| crystal | case | functional | remark | smallest bonded Ru–Ru distance [angstrom] | max. Ru-Ru bond distance [angstrom] | Ru(surface)-Cl(adsorbate) bond distance [angstrom] | Ru(surface)-Mo(adsorbate) bond distance [angstrom] |
|---|---|---|---|---|---|---|---|
| bare Ru(0001) | surface Ru atom (bonded to 9 Ru, and to Cl and Mo of the adsorbate; 0.1 Å above the adsorbate-free surface's top heavy atom; one of 2 alike) beside the adsorbed product of the step MoCl3* → MoCl2* + Cl* (earlier: MoCl5 dissociates at its bond to Cl, then the fragment gives Cl to the face), coverage 0.99 per nm² | r²SCAN+rVV10 | the product may have lower forms | 2.59 | 2.83 | 2.50 | 2.91 |